When a vacant O site with SH introduced, near the interface of amorphous Al2O3 on amorphous InGaZnO4 (at a depth of 0.6 Å in amorphous Al2O3 from interface 1) is calculated with r²SCAN (remark: one site in one model; one charge is only metastable; the glass itself may hold the carrier; the passivant doesn't stay bonded at the defect; includes a wider rearrangement of the stack; an unsure charge correction; the same calculation in HSE06 missed its lab check), the Fermi level above the amorphous InGaZnO4 VBM at which charge states +4 and +3 have equal formation energy is 0.03 eV.
When oxygen vacancy near the a-SiO2/a-InGaZnO4 interface (site with 1 Ga and 2 In neighbors in amorphous InGaZnO4, 1.3 Å away from interface 1) is calculated with HISS (remark: one site in one model; one charge is only metastable; the glass itself may hold the carrier; not converged with the cell's size; a lower structure may be missing; the same calculation in HSE06 missed its lab check), the Fermi level above the amorphous InGaZnO4 VBM at which charge states +2 and +1 have equal formation energy is 4.04 eV.